Simulation summary

With PBEsol+DMFT, we obtain for the (010) surface of Fe5PtPdNi3 (space group Amm2) (5.4 Å film) a maximum long-time d-shell magnetic moment in the paramagnetic phase of 2.783 Bohr magnetons and a max. instantaneous d moment of 2.928 Bohr magnetons.
Calculations on a Co_Pt center (next to 4 Al, 4 Ni and 4 Pt) in Pt4Ni3Al2 (space group C2/m, monoclinic) (substituted fraction x = 1/16) with mBEEF yield a spin polarisation in the vicinity of the Fermi level of -32.89 %, a cell spin magnetic moment of 10.56 Bohr magnetons and a max. atomic spin moment ms of 1.686 Bohr magnetons.